Simulation summary

According to HSE06 with spin-orbit coupling where it matters, at 300 K, Ba₂CaP₂ (#63) has a conduction-band DOS effective mass from HSE06 of 0.48 m₀.

According to HSE06 with spin-orbit coupling where it matters, at 300 K, ZnAs (Pbca) has a conduction-band DOS effective mass from HSE06 of 0.79 m₀.

At the HSE06 with spin-orbit coupling where it matters, at 300 K level, MgB2O4 (Pbcn) shows a conduction-band DOS effective mass from HSE06 of 0.50 m₀.

According to HSE06 with spin-orbit coupling where it matters, at 300 K, GeSi7 (R3m) has a conduction-band DOS effective mass from HSE06 of 1.10 m₀.